First-principles data

monoclinic MgCdZnTe$_{3}$ in Cm, (010) face, 8.9 Å thin film by HSE06 => electron affinity 3.25 eV
orthorhombic CaFeO$_{3}$ in Pnma, (100) face, 5.3 Å thin film by PBEsol => electron affinity 5.37 eV
rhombohedral La$_{2}$GeI$_{2}$ in R-3m, freestanding sheet, 1L by HISS => electron affinity 4.46 eV
Cs2ZnSnTe4 in I-42m, (100) surface, 4.5 Å film by LDA => electron affinity 3.80 eV
β-NaFeO2-type LiInS$_{2}$, (100) face, 13.8 Å thin film by MVS => electron affinity 3.67 eV
trigonal RaSb$_{2}$O$_{6}$ in P-31m, (10-11) face, 11.0 Å thin film by rMS-RPBEl => electron affinity 3.69 eV
monoclinic Pb$_{3}$SSe$_{2}$ in P2$_{1}$/m, (100) face, 14.8 Å thin film by WC => electron affinity 4.09 eV
monoclinic MgMnBi$_{2}$S$_{4}$Br$_{2}$ in C2/m, (110) face, 11.1 Å thin film by HISS (remark: not the ground state) => electron affinity 3.83 eV
hexagonal BaAgBi in P-6m2, (11-20) face, 4.9 Å thin film by vdW-DF2 => electron affinity 3.41 eV
trigonal AlGeO$_{3}$ in P-31m, (10-10) face, 16.8 Å thin film by vdW-DF => electron affinity 3.53 eV
ordered GaTe$_{0.25}$Se$_{0.25}$S$_{0.5}$ in Pm, monoclinic, freestanding sheet, 2 layers by HISS (remark: doubtful) => electron affinity 3.47 eV
hexagonal BaHfAs$_{2}$ in P6$_{3}$/mmc, (11-20) face, 4.0 Å thin film by HSE06 => electron affinity 2.68 eV
monoclinic SnPtSe$_{4}$ in C2/m, freestanding sheet, number of layers: 3 by LDA => electron affinity 5.19 eV
Ba$_{2}$OHI, film, in (100) orientation,, roughly 12 angstroms thick, using the ordered phase's crystallographic axes by r2SCAN => electron affinity 1.10 eV
orthorhombic Mg$_{2}$SSe in Pmmn, (100) face, 7.5 Å thin film by LDA => electron affinity 4.14 eV
orthorhombic Bi$_{2}$Se$_{2}$Te in Immm, (100) face, 10.6 Å thin film by HSE06 => electron affinity 4.50 eV
BiF3 in P-3c1, (0001) surface, 10.7 Å film by LDA => electron affinity 4.21 eV
rhombohedral ZnIn$_{4}$P$_{4}$S in R3m, (11-20) face, 4.1 Å thin film by HSE12s => electron affinity 3.49 eV
monoclinic Zr$_{2}$CoS$_{4}$ in Cm, (010) face, 7.2 Å thin film by HSE06 (remark: doubtful) => electron affinity 4.12 eV
Sn$_{3}$GeS$_{4}$Se$_{4}$, freestanding sheet by PBEsol => electron affinity 5.44 eV
In2Ga4Te5Se in Cm, sheet, 1 layer by mTASK (remark: doubtful) => electron affinity 2.86 eV
orthorhombic GaInAs$_{2}$ in Pmc2$_{1}$, (110) face, 10.7 Å thin film by LDA => electron affinity 4.45 eV
In2Al2PSb3 in Cm, (010) surface, 8.7 Å film by BEEF-vdW => electron affinity 4.08 eV
monoclinic In$_{7}$GaSe$_{8}$ in Cm, freestanding sheet, number of layers: 2 by HSE12s+SOC (remark: doubtful) => electron affinity 4.19 eV